Computed values

DFT-r2SCAN gives TaAlMg2N4 (Pmn21) a crystal density of 5.26 g cm⁻³, a formation energy ΔE_cp relative to the most competing phases of 54 meV per atom and a crystal binding energy relative to isolated atoms of 5.61 eV/atom.